First-principles data

Within N12, a (11$\bar{2}$0) slab of AlTi$_{4}$SiC$_{2}$ in P$\bar{6}$m2 (4.5 Å film) is found to have a density of states N(E) averaged over approximately E$_{F}$ ± 0.2 eV of 0.710 states/eV per atom.
Within N12, a neutral Bi-on-Pd antisite defect (site 5 of 5) in BiAuPd$_{14}$ in P4/mmm (32-atom cell, from the pure elements) (remark: doubtful: it includes the strain energy of another functional's geometry) is found to have a defect formation energy of -1.1 eV.
Within PBEsol+DMFT, CoFe$_{2}$ in P$\bar{3}$m1 is found to have a largest persistent d-electron local moment in the paramagnet of 2.159 μB and a largest instantaneous d-electron local moment of 2.527 μB.
Mn-site vanadium in GaCoRhMn in F$\bar{4}$3m (1 in 8) was studied in DFT (r2SCAN) (remark: doubtful), where its density of states N(E) averaged over approximately E$_{F}$ ± 0.4 eV equals 0.470 states/eV per atom, its spin polarization near the Fermi level equals 14.36 %, its net μ$_{spin}$ per cell equals 32.26 μB and its largest local spin magnetic moment μ$_{spin}$ equals 3.549 μB.
Al$_{5}$PSb$_{4}$ in R3m was studied in DFT (PBEsol) (remark: without LO-TO splitting), where its highest phonon wavenumber at q = 0 (without LO–TO splitting) equals 415 cm^-1.
Within EV93, Li-site Co (site 1 of 2) in hexagonal LiO in P6$_{3}$/mmc (1 in 36) is found to have a net μ$_{spin}$ per cell of 2 μB and a largest local spin magnetic moment μ$_{spin}$ of 1.903 μB.
Ga$_{4}$InP$_{4}$As in Cm was studied in DFT (PBEsol), where its heat of formation equals -0.3 eV per atom.
A (100) slab of GaCo$_{3}$ in I4/mmm (7.2 Å film) was studied in r²SCAN+rVV10, where its E$_{surf}$ equals 2.2 J m-2.